Calculated properties

Task: estimate the HSE06+D3(BJ) result for near-interface V_O, amorphous Al2O3 on 1L WSe2 (at a depth of 4.3 Å in amorphous Al2O3 from interface 2, 3-fold coordinated by Al) (remark: one site in one model; shallow levels aren't counted; includes a wider rearrangement of the stack; the defect moves or rebonds away from this site; a lower structure may be missing).
Answer: energetically favored charge state across the whole bandgap of monolayer (ML) WSe2 2 e

Q: What does HISS give for a near-interface hydrogen interstitial in a-HfO2/ML-WSe2 (0.4 Å from interface 2 on the monolayer WSe2 side, q = +1: bonded to 1 O, q = -1: bonded to 1 Hf) (remark: one site in one model; shallow levels aren't counted; its depth differs with its charge)?
A: The energetically favored charge state across the whole bandgap of monolayer (ML) WSe2 is 1 e.